DFT results

- Nb diffusion along the Σ5 (310)[001] symmetric tilt grain boundary in fcc Rh: RPBE (remark: the same calculation in r2SCAN missed its lab check) diffusion barrier of the Nb_RhV_Rh pair along [001] 1.02 eV, diffusion barrier of the Nb_RhV_Rh pair along [1-30] 1.18 eV, niobium interstitial or interstitialcy migration barrier in the [1-30] direction 0.69 eV